- Ti2CrCN2 (I4mm), neutral N vacancy (next to 1 Cr and 5 Ti), 30-atom cell: DFT (r2SCAN) (remark: not the ground state) mean outward displacement of first-shell atoms from the defect site 0.091 Å, largest displacement of a host atom 0.115 Å
- Ga₈Ru₃Y₃ (C2/m), neutral Y-site vacancy (12-fold site), calculated in a cell of 28 atoms: DFT (r2SCAN) mean outward displacement of first-shell atoms from the defect site -0.059 Å, largest displacement of a host atom 0.205 Å
- Ca3Ag2Zn7 (C2/m), neutral Ca vacancy (20-fold site), 36-atom cell: DFT (r2SCAN) mean outward displacement of first-shell atoms from the defect site -0.024 Å, largest displacement of a host atom 0.251 Å
- PbCd2STe2 (P3m1), neutral S vacancy, 24-atom cell: DFT (r2SCAN) mean outward displacement of first-shell atoms from the defect site -0.323 Å, largest displacement of a host atom 0.862 Å
- Zn₄Pd₂Y (P4₂/mnm), neutral Zn-site vacancy, calculated in a cell of 28 atoms: DFT (r2SCAN) mean outward displacement of first-shell atoms from the defect site -0.067 Å, largest displacement of a host atom 0.357 Å
- SnTi₈ (I4/mmm), neutral Sn on the Ti site (next to 2 Sn and 10 Ti), calculated in a cell of 27 atoms: DFT (r2SCAN) mean outward displacement of first-shell atoms from the defect site 0.049 Å, largest displacement of a host atom 0.140 Å
- Fe8Ga (I4/mmm), neutral Fe vacancy (8-fold site), 27-atom cell: DFT (r2SCAN) mean outward displacement of first-shell atoms from the defect site -0.100 Å, largest displacement of a host atom 0.114 Å
- WMoSSe3 (Pmm2), neutral Mo-on-Se antisite (site 2 of 3), 48-atom cell: r2SCAN+rVV10 mean outward displacement of first-shell atoms from the defect site -0.046 Å, largest displacement of a host atom 0.113 Å
- GaCsS₃ (P2₁/c), neutral Ga-site vacancy, calculated in a cell of 40 atoms: hybrid DFT (HSE06) mean outward displacement of first-shell atoms from the defect site -0.091 Å, largest displacement of a host atom 1.488 Å
- Al₃Co (P-1), neutral Co on the Al site (site 1 of 7), calculated in a cell of 32 atoms: DFT (r2SCAN) (remark: doubtful: a label or description may not fit the structure that was computed) mean outward displacement of first-shell atoms from the defect site 0.039 Å
- GaNi₃LaB (P-31m), neutral La-site vacancy (next to 6 B, 2 La and 12 Ni), calculated in a cell of 36 atoms: DFT (r2SCAN) mean outward displacement of first-shell atoms from the defect site -0.118 Å, largest displacement of a host atom 1.118 Å
- InCu₄Ca (F-43m), neutral Ca on the In site, calculated in a cell of 24 atoms: DFT (r2SCAN) mean outward displacement of first-shell atoms from the defect site 0.035 Å, largest displacement of a host atom 0.066 Å
- WPO₄F (C2/c), neutral O-site vacancy (site 1 of 2), calculated in a cell of 28 atoms: DFT (r2SCAN) mean outward displacement of first-shell atoms from the defect site -0.622 Å, largest displacement of a host atom 0.844 Å
- TaKO₃ (C2/c), neutral Ta-site vacancy (4-fold site), calculated in a cell of 40 atoms: DFT (r2SCAN) mean outward displacement of first-shell atoms from the defect site -0.070 Å, largest displacement of a host atom 0.885 Å
- Sc3ZrSn2 (P-4m2), neutral Zr vacancy, 24-atom cell: DFT (r2SCAN) mean outward displacement of first-shell atoms from the defect site -0.063 Å, largest displacement of a host atom 0.297 Å
- WSeTe (Pmmn), neutral Se-site vacancy, calculated in a cell of 24 atoms: r2SCAN+rVV10 mean outward displacement of first-shell atoms from the defect site -0.099 Å, largest displacement of a host atom 0.146 Å